HSE06 predicts that tetragonal RaCN2 (space group #140) has a calculated lowest direct bandgap of 3.92 eV.